Simulation summary

Ac2B15 (R-3m) by r2SCAN meta-GGA → cell volume per atom 10.9 Å³ per atom